{"formula": "reaction Si2H6* → 2 SiH3* on Si-terminated IrSi(011) (axes b < a < c) precovered with 4.4 PF3 per nm²", "case": "1.57 nm² cell", "xc": "RPBE//rev-vdW-DF2", "remark": "only an estimate, as no saddle converged; further bonds break past the saddle", "energy of the transition state relative to the gas-phase reactant [eV]": 2.35}
{"formula": "α-quartz GeO2", "case": "F_O-Hf_Ge, charge 0, spin 1/2, about C1 symmetry, nucleus: Hf with 3 O at 1.90 to 1.93 Å and 1 F at 1.97 Å, part of the defect, 3.17 Å from the atom with the most spin", "xc": "DD-PBE0 on HSE06 geometries", "remark": "this charge is never the stable one; the isotropic part lacks core polarization", "isotropic ¹⁷⁷Hf hyperfine coupling a [MHz]": 43.9, "axial ¹⁷⁷Hf hyperfine coupling b (A∥ = a + 2b) [MHz]": 5.02}
{"formula": "reaction AlH2(N(CH3)3)* → AlH(N(CH3)3)* + H* on Al/Cu-terminated θ-CuAl2(101)", "xc": "harmonic transition-state theory on optB88-vdW//rev-vdW-DF2", "remark": "the same calculation in rev-vdW-DF2 missed its lab check on barriers", "log10 of the forward rate constant in s⁻¹ (200 °C)": 11.2, "log10 of the forward rate constant in s⁻¹ (300 °C)": 11.5, "log10 of the forward rate constant in s⁻¹ (400 °C)": 11.8, "log10 of the backward rate constant in s⁻¹ (300 °C, per site at unit coverages)": 10.2}
{"formula": "substitutional Co on the Al site of the Σ9(221)[1-10] symmetric tilt grain boundary in CsCl-type NiAl", "case": "4.06 solute atoms per nm²", "xc": "LDA + Landauer transport", "remark": "the same calculation in r2SCAN missed its lab check on pure metals' clean boundaries; a lower structure may exist; the functionals differ widely on the added resistance; what a magnetic solute adds depends strongly on the functional; may not be converged", "specific resistance added to the clean boundary's [fΩ m²]": 0.050, "specific resistance [fΩ m²]": 1.09, "mean electron reflection probability [%]": 53.8, "Landauer conductance per area [×10¹⁵ S/m²]": 0.4927}